Q: What does r²SCAN give for Cu3Sn(PO4)4 (space group Pm)?
A: The calculated least direct gap is 0.49 eV and the calculated band gap with spin-orbit coupling is 0.31 eV.

Task: estimate the r²SCAN result for Mg2Ni3Cu (space group R-3m).
Answer: states at the Fermi level per eV per atom of its element (Ni 3d) 0.97 and states at the Fermi level per eV per atom of its element (Cu 3d) 0.18

Q: What does r²SCAN give for Pt5CuSi (space group P4/mmm)?
A: The resistivity times mean free path along worst axis is 8.65 ×10⁻¹⁶ Ω m².

Task: estimate the r²SCAN result for NbVFe (space group Imma).
Answer: mean spins with what they induce (V) 0.41 μB and mean spins with what they induce (Fe) 1.93 μB

Task: estimate the r²SCAN result for MgCuIn2 (space group Cmcm).
Answer: elastic constant (C11) 101 GPa, elastic constant (C12) 38.3 GPa, elastic constant (C13) 55.3 GPa, elastic constant (C22) 119 GPa, elastic constant (C23) 49.1 GPa and elastic constant (C33) 97.1 GPa

Task: estimate the r²SCAN result for Au5In2Sb2 (space group P-1).
Answer: energy of formation -0.1 eV/atom

Q: What does r²SCAN+rVV10 give for P2S7 (space group P2_1/c)?
A: The elastic constant (C11) is 30.6 GPa, the elastic constant (C12) is 6.2 GPa, the elastic constant (C13) is 4.6 GPa, the elastic constant (C22) is 21.3 GPa, the elastic constant (C23) is 2.4 GPa and the elastic constant (C33) is 36.6 GPa.

Q: What does r²SCAN give for La2AgZn4In3 (space group P-4m2)?
A: The electrons per atom (filled shells, La 5d) is 2.4, the band centre from the Fermi level (filled shells, La 5d) is -1.87 eV, the electrons per atom (filled shells, La 4f) is 0.1, the band centre from the Fermi level (filled shells, La 4f) is -1.32 eV, the electrons per atom (filled shells, Ag 4d) is 9.8 and the band centre from the Fermi level (filled shells, Ag 4d) is -4.85 eV.

Q: What does r²SCAN give for ZrNbB3 (space group Cmcm)?
A: The volume is 11 Å³/atom.

Task: estimate the r²SCAN result for PaCo2Ni (space group P4/mmm).
Answer: electrons per atom (filled shells, Pa 6d) 3.7, band centre from the Fermi level (filled shells, Pa 6d) -3.61 eV, electrons per atom (filled shells, Pa 5f) 1.8, band centre from the Fermi level (filled shells, Pa 5f) -2.10 eV, electrons per atom (filled shells, Co 3d) 7.9 and band centre from the Fermi level (filled shells, Co 3d) -2.04 eV

Task: estimate the r²SCAN shifted to the HSE06 gap result for alpha-boron oxide.
Answer: refractive index at 589 nm (across c) 1.64 and refractive index at 589 nm (along c) 1.61
Measurements on B2O3 (P3121) find a refractive index of 1.653 (B2O3-I (trigonal), single crystal, at 589 nm, in the basal plane, immersion) and a refractive index of 1.632 (B2O3-I (trigonal), single crystal, at 589 nm, along c, immersion).

Task: estimate the r²SCAN result for Ca3Al4Si2 (space group P-62m).
Answer: mean interband ε2 from 800 to 2500 nm 23

Q: What does r²SCAN+rVV10 give for K3NpBr6 (space group P2_1/c)?
A: The magnetisation is 0.13 T.

Task: estimate the r²SCAN result for CaCu5In (space group R-3m).
Answer: volume 15 Å³/atom

Q: What does r²SCAN give for LaZr4Zn5 (space group P4/mmm)?
A: The reflectance (450 nm) is 56 %, the reflectance (550 nm) is 58 %, the reflectance (633 nm) is 54 % and the reflectance (650 nm) is 54 %.

Q: What does HSE give for ZnAs2F8 (space group C2/c)?
A: The calculated band gap is 6.4 eV.

Q: What does r²SCAN+U give for manganese carbonate (space group P2/c)?
A: The electron mass (at 20° from [101]) is 1.0 m_e, the electron mass (along b) is 1.4 m_e and the electron mass (at 7° from [10−1]) is 3.6 m_e.

Task: estimate the r²SCAN result for MnZn5 (space group Cmmm).
Answer: energy of formation -0.1 eV/atom

Q: What does r²SCAN give for SrNi4Au8 (space group I4/mmm)?
A: The energy of formation is -0.1 eV/atom.

Task: estimate the r²SCAN+U shifted to the HSE06 gap result for Li2Mg2MnFe(PO4)4 (space group P1).
Answer: onset of direct absorption at 1 per μm 3.37 eV, calculated onset above band gap 0.01 eV, onset of direct absorption at 10 per μm 3.98 eV, direct absorption at 589 nm 0.00 per μm and efficiency of an ideal solar cell 0.5 μm thick by direct absorption 0.8 %

Task: estimate the r²SCAN+rVV10 result for Ba6Bi2NF (space group Fm-3m).
Answer: electrons per atom (filled shells, Ba 5p) 6.0, band centre from the Fermi level (filled shells, Ba 5p) -14.78 eV, electrons per atom (filled shells, Bi 6s) 1.8, band centre from the Fermi level (filled shells, Bi 6s) -10.98 eV, electrons per atom (filled shells, Bi 6p) 4.7 and band centre from the Fermi level (filled shells, Bi 6p) -2.56 eV

Task: estimate the r²SCAN result for FrRhF4 (space group C2/c).
Answer: distance to the next valence band 0.00 eV

Task: estimate the r²SCAN result for Rb2Li5B7O14 (space group Ama2).
Answer: electrons per atom (filled shells, Rb 4p) 6.0, band centre from the valence band top (filled shells, Rb 4p) -9.22 eV, electrons per atom (filled shells, B 2p) 1.1, band centre from the valence band top (filled shells, B 2p) -5.08 eV, electrons per atom (filled shells, O 2p) 5.0 and band centre from the valence band top (filled shells, O 2p) -2.99 eV

Task: estimate the r²SCAN result for Ba5Sn2 (space group C2/c).
Answer: mean Bader charge (Ba) 0.97 e and mean Bader charge (Sn) -2.24 e